DFT-r2SCAN run on C5PbSi4 [No. 82], N-for-C substitution (4-fold site), doped with 20% nitrogen finished: theoretical widest gap near the Fermi level = 2.551 eV, theoretical gap between filled and empty levels = 0.000 eV